Calculated properties

formula & space group & theory & remark & net spin moment [μB per atom] \\
\hline
ScMgRhPb & F-43m, #216 & DFT (r2SCAN) & - & 0.00 \\
CsNaBaO2 & P-3m1, #164 & rev-vdW-DF2 & - & 0.00 \\
InAl5Se8 & C2, #5 & HSEsol & - & 0.00 \\
La2GeBr2 & R-3m & vdW-DF-cx & - & 0.00 \\
KHg3 & Pm-3m, #221 & DFT (r2SCAN) & - & 0.00 \\
KCu4Se3 & P4/mmm & r²SCAN+rVV10 & - & 0.00 \\
Mg2SnF6 & P-31m, #162 & DFT (r2SCAN) & - & 0.00 \\
CaBiSc3Te4 & P2/m & DFT (r2SCAN) & - & 0.00 \\
KSr2Nb3O10 & Amm2, #38 & DFT (r2SCAN) & - & 0.00 \\
Cs2ZnSiS4 & C2 & r²SCAN+rVV10 & - & 0.00 \\
SrIn2P2 & P63/mmc & DFT (r2SCAN) & - & 0.00 \\
MgGaSe2Br & I-42d, #122 & r²SCAN+rVV10 & - & 0.00 \\
(PH3Cl2)(ICl) & P-1, #2 & r²SCAN+D4 & - & 0.00 \\
BaCrSe3 & P21/c & r²SCAN+rVV10 & the magnetic order is undecided & 0.60 \\
TiNiZn & I4mm, #107 & DFT (r2SCAN) & - & 0.00 \\
MgTiNi2Sb2 & R3m, #160 & DFT (PBE) & - & 0.00 \\